CoPt5 [P4/mmm], (101) surface, 10.6 Å film by SOGGA -> work function 5.20 eV
Pd$_{4}$Te(001) [P-42$_{1}$c, No. 114], 5.7 Å thin film by rVV10 -> work function 4.93 eV
BaCuGe$_{3}$(100) [I4mm, No. 107], 9.0 Å thin film by TM -> work function 3.51 eV
Sc2RuZn4 [P4/nmm], (100) surface, 16.7 Å film by HSE06 -> work function 3.97 eV
CaPd2In7 [I4/mmm], (100) surface, 4.6 Å film by HSE06 -> work function 3.87 eV
NiCuAl$_{2}$(11-20) [R3m, No. 160], 8.2 Å thin film by HSE06 -> work function 4.25 eV
SrLaCo(100) [Cmcm, No. 63], 5.9 Å thin film by PBEsol (remark: doubtful: a label or description may not fit the structure that was computed) -> work function 2.67 eV
In$_{4}$SbTe$_{3}$(100) [I4/mmm, No. 139], 9.2 Å thin film by r2SCAN+SOC -> work function 4.36 eV
CoSe2 [Fd-3m], (001) surface, 7.2 Å film by PBEsol -> work function 5.03 eV
YCu4 [I4/mmm], (001) surface, 8.9 Å film by LDA -> work function 3.77 eV
MgZr, (001) slab, approximately 10 Å thick, {100} in cubic notation, with silver replacing the outermost magnesium by HSE06 -> work function 3.35 eV
SrAu2Cu [R-3m], (10-10) surface, 5.1 Å film by HSE06 -> work function 3.17 eV